Simulation summary

LaGaTe2 (P21/m) by strained cells' stresses (r2SCAN) → longitudinal elastic stiffness given to AMSET 88 GPa
orthorhombic BaCaGa$_4$O$_8$ (Imm2, orthorhombic) by HSEsol → calculated direct band gap 4.94 eV, density ρ 5.09 g/cm3, decomposition energy (negative if stable) -6 meV per atom
orthorhombic Nd$_3$Mg$_4$In$_4$ (Immm, orthorhombic) by isotropic Eliashberg theory in r2SCAN → isotropic Eliashberg T$_c$ (r2SCAN, SOC-corrected where applicable) 0.0 K
orthorhombic CaPr$_2$BeO$_5$ (Pna2$_1$, orthorhombic) by r²SCAN (remark: 4f moments left out) → magnetic moment 0.00 μB/atom
Cd3ZnSe4 (P-43m) by HSE → calculated electronic band gap 1.70 eV
hexagonal Mg$_2$Ni$_3$Zn(10$\bar{1}$1) slab (P6$_3$/mmc, hexagonal), spin-unpolarized by r²SCAN → γ$_{surf}$ 1.64 J m-2
andalusite (Al$_2$SiO$_5$) by r²SCAN → magnetic moment 0.00 μB/atom
orthorhombic Sr$_3$Al$_2$Si$_2$ (Immm, orthorhombic) by GGA-PBEsol → rigidity modulus 33 GPa, modulus of elasticity 79 GPa